Calculated properties

r²SCAN gives NiFeF₇ (P-1) a computed E_g^dir of 0.69 eV.
HSE06 gives SrHgHf₂O₆ (Imm2) a computed E_g^dir of 3.13 eV.
r²SCAN predicts that InMoF₆ (R-3) has a computed E_g^dir of 2.18 eV.
HSE06 predicts that C4S6 (P21/c) has a computed E_g^dir of 2.39 eV.
HSE06 predicts that Cs2S2 (P-62m) has a computed E_g^dir of 2.72 eV.
r²SCAN gives LiAlCr₂N₄ (Pnnm) a computed E_g^dir of 0.78 eV.
r2SCANh predicts that cesium fluoride (CsF) (P6₃/mmc) has a computed E_g^dir of 7.23 eV and a mass per unit volume of 4.65 g cm⁻³. As measured, CsF (Fm-3m) has a density of 4.64 g/cm³ (single crystal).
r2SCAN+U predicts that Fe4O3F5 (Cmcm) has a computed E_g^dir of 1.10 eV.
HSE06 predicts that LiTiPdAl (F-43m) has a computed E_g^dir of 1.64 eV.
HSE06 gives ThVN₃ (R3c) a computed E_g^dir of 2.13 eV.
HSE06 predicts that B-type praseodymium(III) oxide (remark: 4f levels left out) has a computed E_g^dir of 5.19 eV.
HSE06 gives AgCaYTe₃ (R3m) a computed E_g^dir of 2.44 eV.